Crystal; Symmetry; Functional; Remark; Alloy formation enthalpy from the P-3m1 parent compounds Cs2CeBr6 and Cs2CeI6 [meV per atom]
Cs2CeIBr5; No. 8; SOGGA; -; 3.641
Cs2CeI3Br3; No. 1; PBEsol+U; doubtful: it includes the strain energy of another functional's geometry; 4.962